When GdCu5 (space group P6/mmm) (-1% isotropic strain within the (0001) plane) is calculated with DFT (PBEsol), the calculated energy band gap is 0.0 eV.